Formula	Space group	Functional	Result
NbP₂Se₆	P1	r2SCAN+rVV10	electron effective mass along a direction 13° from [100] 1.1 m_0; electron effective mass at 9° from [01−1] 1.4 m_0; electron effective mass at 13° from [1−1−1] 5.3 m_0
Zr₄MoAl₃	P4/mmm	r2SCAN	shortest Zr–Mo bond length 2.90 angstrom; shortest Zr–Al bond length 2.91 angstrom
Co₃Si₇	Im-3m	r2SCAN	volume per atom 12.4 A^3/atom
Li₂CrF₆	P2₁/c	r2SCAN+U	Curie point Tc 6.0 K; T_ord (mean field) 8.1 K; paramagnetic Curie–Weiss temperature 8.1 K; magnon bandwidth W 3.6 meV; spin stiffness D 7.7 meV Å²; exchange stiffness constant 0.07 pJ/m
Sc2TeSe	P-6m2	r2SCAN	interband part of Im ε(ω) at a photon energy of 3 eV 4.4; interband part of Im ε(ω) at a photon energy of 5 eV 7.4
CmB₃O₆	C2/c	r2SCAN	effective mass of holes at 14° to the ab-plane normal 2.2 m_0; mh* (14° from a) 3.0 m_0; hole eff. mass (b direction) 4.2 m_0
KNa3Au2Sb2	Pm	r2SCAN+rVV10 shifted to the HSE06 gap	calculated offset of the absorption onset above the band gap 0.45 eV; direct absorption edge (α = 10 μm⁻¹) 1.42 eV; optical absorption coefficient for vertical transitions at a wavelength of 589 nm 24 per μm; η_max of an ideal 0.5 μm thick solar cell (direct transitions only) 18.3 %
Cu₂ZnAsS₄	I-42m	r2SCAN	K0 76 GPa
Rb2OsBr5Cl	I4mm	r2SCAN+rVV10	electron effective mass for density of states calculations 8.5 m_0; conduction band effective density of states Nc at room temperature 6.2e+20 cm⁻³; energy offset of the next same-spin conduction band 0.00 eV; effective hole mass 2.1 m_0; valence band DOS mass 3.2 m_0; VB effective density of states at room temperature 1.4e+20 cm⁻³
La₆CO₅	C2/m	r2SCAN	shear modulus 65.1 GPa; Young's modulus E 167 GPa; Poisson's ratio σ 0.28; density 7.23 g/cm^3; bulk modulus 126 GPa; elastic anisotropy (universal index) 0.28
Cu6ZnSi	P-6m2	r2SCAN	average Cu Bader charge -0.04 e; average Zn Bader charge 0.24 e; average Si Bader charge 0.02 e
C₂H₈Cl₂N₄NiS₂	Cc	HSE06	calculated energy gap 3.21 eV